Simulation summary

DFT (PBE) gives CoNiGeSi (space group No. 25) (+2.4% uniaxial strain along [001]) (remark: doubtful: it relaxed to a cell whose proportions differ from the given one's by over 8%) an electronic density of states near the Fermi level (within about 0.2 eV) of 0.577 states/eV per atom, an average Fermi velocity of 2.907 10⁵ m/s, a ΔE vs. the undeformed cell of 5.582 meV atom⁻¹ and an axial stress under uniaxial loading (tensile positive) of 5.748 GPa. HSE06@PBE gives GaAlAs2 (space group No. 8) (-1.6% biaxial strain in the (100) plane) a calculated lowest direct bandgap of 1.719 eV. DFT (PBE) predicts that HfZr3S8 (space group No. 1) has a mass density of 4.731 g cm⁻³, a ⟨dNN⟩ of 2.541 Å, a unit-cell parameter a of 6.170 Å, a length of lattice vector b of 6.381 Å, a c-axis length of 6.413 Å and a S-site bond distance averaged over the first neighbor shell of 2.622 Å. DFT (PBEsol) predicts that Zn5S4Se (space group No. 119) (+2.4% biaxial strain in the (001) plane, other dimensions held) has a calculated lowest direct bandgap of 1.646 eV. DFT-LDA gives Sc2GaAl2Sb5 (space group No. 9) an electron band mass of 0.64 mₑ. DFT-LDA predicts that YScInN3 (space group No. 12) (C2/m order with 57% unlike pairs) (remark: doubtful: it includes the strain energy of another functional's geometry) has a formation energy per atom of -1.43 eV/atom. hybrid DFT (HSE06) gives PbRu2ZrO6 (space group No. 123) a net magnetic moment μ of 0.20 μB/atom. CHGNet 0.3.0 (machine-learned potential) predicts that TiTaO4 (space group R-3m) has an incompressibility of 255 GPa. DFT (r2SCAN) gives K2TiMoS6 (space group P4/mmm) (at 6 GPa) an electronic density of states near the Fermi level (within about 0.2 eV) of 0.419 states/eV per atom. DFT (PBE) predicts that AuGaSe2 (space group No. 12) (on the lattice of AuGaS2) has a ⟨dNN⟩ of 2.553 Å and a mean Se-site bond distance (CN = 5) of 2.567 Å. MACE-MPA-0 (machine-learned potential) predicts that CdZnTe2 (space group No. 160) (-1% uniaxial strain along [11-20]) has a ΔE vs. the undeformed cell of 0.436 meV atom⁻¹ and an axial stress under uniaxial loading (tensile positive) of -0.422 GPa. DFT (r2SCAN) gives molybdenum mononitride (space group No. 194) an electronic density of states near the Fermi level (within about 0.2 eV) of 0.358 states/eV per atom.